Computed values

zinc-blende SiGe, gold substitutional on silicon, an ordered alloy, charge -1, atom: Ge with 3 Si at 2.35 to 2.42 Å and 1 Au at 2.46 Å, 2.5 Å from the defect | r²SCAN ΔSCF (remark: such values missed their lab check; the ground state's spin is unsure; one k-point can split like atoms by about 0.3 eV; less sure, as charge may have moved towards the hole) | binding-energy shift of the Ge 2p photoemission peak from its position in the defect-free material -0.58 eV | final-state relaxation contribution to the Ge 2p BE shift from the perfect-lattice value -0.24 eV